Within PBEsol+SOC, YInS2 (space group R3m) is found to have a calculated direct band gap of 1.857 eV.

Within r²SCAN, MgSnF6 (space group R-3) is found to have a softest optical mode frequency at q = 0 (negative if unstable) of 110.7 cm⁻¹.

Within rVV10, InPbS3 (indium lead sulfide) (space group P-31m, No. 162) is found to have a K0 of 28 GPa.

Within WC, intermetallic IrCd2 (space group Fm-3m, No. 225) is found to have a calculated bandgap energy of 0.00 eV.